{"compound": "bare Cu(100) surface", "system": "As atom (bonded to 3 H, and to Cu of the surface) of intact adsorbed AsH3, coverage 0.99 × 10¹⁴ cm⁻²", "method": "PBEsol ΔSCF on r²SCAN+rVV10 geometries", "remark": "its lab check passed, but had no case like this; its calibration, in a metal, may not carry over", "As 3d5/2 binding energy (referenced to the Fermi level, calibrated to one measured line) [eV]": 42.68}